Simulation summary

* cubic perovskite BaSiO3 (Pm-3m): r2SCAN ρ 6.51 g/cm^3, E_coh 5.77 eV/atom [experiment: BaSiO3 (P212121): density 4.44 g/cm³]